| Compound | System | Functional | Remark | Result |
|---|---|---|---|---|
| the gas-phase dissociative ionization e⁻ + Mo(NCMe)2 → Mo(NCMe) + MeCN⁺ + 2 e⁻ | NCMe: acetonitrile | CCSD(T)//ωB97X-D3(BJ) | not checked against measurements | thermochemical threshold at 0 K 13.98 eV |
| amorphous In-Zn oxide (In:Zn = 1:2) | O atom (bonded to 2 In and 2 Zn; 2.80 Å from the defect) at an O vacancy holding two H (charge +2; as one H on metal and a hydroxyl; the missing O was bonded to 2 In and 1 Zn; nearest metals Zn at 1.9 Å, In at 2.0 Å, In at 2.0 Å, In at 3.2 Å and Zn at 3.9 Å) | LAK on r2SCAN geometries | such values missed their lab check; a learned potential made the glass | electric quadrupole coupling constant C_Q of the O-17 nucleus 2.66 MHz |
| gallium nitride (GaN) | complex formed by an As atom occupying a N lattice site and a Li atom occupying a Ga lattice site (AsN–LiGa), charge -2, atom: Li with 4 N at 2.00 to 2.59 Å, 1 As at 2.26 Å and 3 Ga at 2.73 Å, part of the defect | PBEsol ΔSCF on r2SCAN geometries | such values missed their lab check, which had only other elements | Li 1s core-level binding energy shift relative to substitutional Li on the Ga site in charge state -2 0.18 eV |
| OH-terminated α-cristobalite SiO2(101) with 4.9 OH nm⁻² as single silanols | reaction Mg-O-H* + SiH3(NiPr2) → Mg-O-SiH3* + HNiPr2 (next cycle's ligand exchange; following O-H* + MgCp2 → O-Mg(C5H5)* + CpH and then O-Mg(C5H5)* + H2O → O-Mg(OH)* + CpH; the grafted Mg is bonded to two O and one OH of the surface), in-plane supercell area of 1.63 nm² | rev-vdW-DF2//r2SCAN+rVV10 | not checked against measurements; includes a rearrangement of the surface; the reference surface relaxed to a lower form; the starting fragment isn't quite the equation's; the surface rearranged as it relaxed | reactant E_ad (negative for exothermic adsorption) -1.06 eV |
| gaseous InH(OEt) | name: ethoxohydridoindium | binary-encounter-Bethe (BEB) theory on Hartree-Fock orbitals with an ωB97M-V threshold | this method missed its lab check | maximum total electron-impact ionization cross section 11.4 Å² |
| gaseous MnCp(CO)2(OH2) | name: aquadicarbonyl(cyclopentadienyl)manganese | B2GP-PLYP-D3(BJ)//ωB97X-D3(BJ) | not checked against measurements; the double hybrid and the other functionals disagree; spin-contaminated | EA_ad (anion is a loosely bound fragment complex) 0.14 eV |
| one H sitting in an O vacancy of amorphous Ga-Sn oxide having Ga:Sn = 1:1 | H bound to a pair of Ga atoms at distances of 1.61 and 1.82 Å, q = +1, no O closer to H than the one at 2.48 Å | r²SCAN | a learned potential made the glass; this method's wavenumbers just missed their lab check | maximum harmonic vibrational wavenumber of H 1866 cm^-1; Bader charge on H -0.46 e |
| gaseous Si2Br6 | name: hexabromodisilane | CCSD(T)//ωB97X-D3(BJ) | - | IP_vert 10.01 eV; adiabatic ionization potential 9.43 eV |